First-principles data

| crystal | symmetry | theory | centroid of the La-projected phonon DOS [1/cm] | centroid of the Gd-projected phonon DOS [1/cm] | centroid of the O-projected phonon DOS [1/cm] |
|---|---|---|---|---|---|
| Gd5La3O12 | I2_12_12_1 | r²SCAN | 143 | 140 | 361 |